{"formula": "wurtzite GaSb", "sg": "P63mc", "case": "started as wurtzite", "xc": "DFT (PBEsol)", "structural energy difference relative to the Pm-3m form [meV atom⁻¹]": -220.7}
{"formula": "orthorhombic Nb2Ru4CuAl3", "sg": "Amm2, #38", "case": "-1.6% biaxial strain in the (010) plane", "xc": "PET-MAD-S 1.6 (machine-learned potential)", "volume [Å^3/atom]": 14.1}
{"formula": "WC-type NbN", "sg": "P-6m2", "xc": "DFT (r2SCAN)", "remark": "doubtful: it includes the strain energy of another functional's geometry", "E − E_rocksalt [meV atom⁻¹]": -231.4}
{"formula": "MgCdZn4O6", "sg": "P3m1", "xc": "DFT (LDA)", "remark": "doubtful: the gap is so narrow that the bands may be inverted", "me* [mₑ]": 0.13}